Computed values

Within DFT (LDA), h-BN in P63/mmc (+1% uniaxial strain along [11-20]) (remark: doubtful) is found to have a hole conductivity effective mass (directional harmonic mean) of 0.932 m_e.
Within DFT-PBEsol, Mg2PI in R3m (remark: doubtful) is found to have a hole conductivity effective mass (directional harmonic mean) of 0.427 m_e.
Within DFT-PBE, InAlSb2 in P-4m2 (+1.5% shear strain between [001] and [110]) is found to have a hole conductivity effective mass (directional harmonic mean) of 0.105 m_e, an energy relative to the unstrained structure of 0.719 meV per atom and a shear stress of 0.456 GPa.
Within DFT-PBEsol, barium aluminum niobate (Ba2AlNbO6) in P4/mmm (remark: doubtful) is found to have a hole conductivity effective mass (directional harmonic mean) of 1.375 m_e.
Within DFT-r2SCAN, MgZn3O4 in Pm (+0.75% biaxial strain in the (010) plane) is found to have a hole conductivity effective mass (directional harmonic mean) of 0.766 m_e, an energy relative to the unstrained structure of 0.926 meV per atom and a mean in-plane stress σ∥ (positive = tensile) of 1.756 GPa.
cubic perovskite lanthanum aluminate (+2.4% biaxial strain parallel to (001), zero out-of-plane strain) was studied in DFT-PBEsol (remark: doubtful), where its hole conductivity effective mass (directional harmonic mean) equals 0.901 m_e.
Within rSCAN, HgAl2SiO6 in P-3m1 is found to have a hole conductivity effective mass (directional harmonic mean) of 1.430 m_e.
Mg3Zn2Cd3Se8 in Pm (same cell size and shape as Mg3Zn2Cd3S8) was studied in DFT-PBEsol, where its hole conductivity effective mass (directional harmonic mean) equals 0.584 m_e.
Within DFT (LDA), Sc2YInO6 in R3 (remark: doubtful) is found to have a hole conductivity effective mass (directional harmonic mean) of 2.616 m_e.
BiSbO4 in P21/c was studied in DFT-PBEsol, where its hole conductivity effective mass (directional harmonic mean) equals 1.229 m_e.
A 2D form of germanium diselenide (GeSe2) (same cell size and shape as HfSe2) was studied in DFT-r2SCAN, where its hole conductivity effective mass (directional harmonic mean) equals 0.329 m_e.
HfSn3O8 in P2/m was studied in DFT-PBEsol, where its hole conductivity effective mass (directional harmonic mean) equals 1.514 m_e.
Within DFT (LDA), Sc2ZrN2S2 in P-6m2 is found to have a hole conductivity effective mass (directional harmonic mean) of 0.222 m_e.
Within DFT (LDA), ScTaO4 in P-4m2 (at 5 GPa) is found to have a hole conductivity effective mass (directional harmonic mean) of 1.131 m_e.
Within DFT-PBE, a 2D form of W2SSe3 (in-plane uniaxial ε = +3%, ⊥ shortest lattice translation) is found to have a hole conductivity effective mass (directional harmonic mean) of 0.425 m_e, an energy relative to the unstrained structure of 9.708 meV per atom and a 2D uniaxial stress σ (positive in tension) of 3.288 N/m.
WMoSSe3 in P3m1 (-2.25% biaxial strain in the (0001) plane, other dimensions held) was studied in GFN1-xTB (tight binding), where its hole conductivity effective mass (directional harmonic mean) equals 0.877 m_e, its energy relative to the unstrained structure equals 11.50 meV per atom and its mean in-plane stress σ∥ (positive = tensile) equals -4.572 GPa.
Within DFT-PBEsol, ScAl2B2N5 in R3m is found to have a hole conductivity effective mass (directional harmonic mean) of 0.795 m_e.
Within optB88-vdW, HfZrF8 in P2 (remark: doubtful) is found to have a hole conductivity effective mass (directional harmonic mean) of 2.984 m_e.
Within DFT-PBE, K2LaAlTe4 in C2/m (remark: doubtful: the gap is so narrow that the bands may be inverted) is found to have a hole conductivity effective mass (directional harmonic mean) of 0.305 m_e.
Within DFT-PBEsol, Na3LiCl3I in R3m (-1% isotropic strain within the (0001) plane) is found to have a hole conductivity effective mass (directional harmonic mean) of 0.615 m_e, an energy relative to the unstrained structure of 0.736 meV per atom and a mean in-plane stress σ∥ (positive = tensile) of -0.466 GPa.
MgZnSc4O8 in F-43m was studied in DFT-PBEsol, where its hole conductivity effective mass (directional harmonic mean) equals 1.054 m_e, its isotropic shear modulus μ (Hill approximation) equals 75.37 GPa, its isotropic Young's modulus in the Voigt–Reuss–Hill (VRH) scheme equals 195.0 GPa, its second-order elastic constant C11 equals 233.2 GPa and its second-order elastic constant C12 equals 119.7 GPa.
Na2VNbO6 in Fm-3m was studied in WC (remark: doubtful), where its hole conductivity effective mass (directional harmonic mean) equals 1.589 m_e.
Within DFT-PBEsol, Ba3ZrTi2O9 in P4/mmm (shear strain of +3% between the [100] and [001] directions) (remark: doubtful) is found to have a hole conductivity effective mass (directional harmonic mean) of 1.253 m_e.
GaAl2N3 in P3m1 (+2% [0001] uniaxial strain) was studied in DFT-PBE (remark: doubtful), where its hole conductivity effective mass (directional harmonic mean) equals 0.545 m_e.